Computed values

compound, space group, case, theory, result, experimental value
Sb2S3, "Pnma, #62", [010] axis strained uniaxially by +0.75%, PBE0, calculated band gap 2.47 eV, unstrained Sb2S3 (Pnma): band gap 1.62 eV
Ti2NbTa2C5, "R3m, #160", [0001] axis strained uniaxially by -1.5%, r2SCAN meta-GGA, cell volume per atom 10.7 Å³/atom, -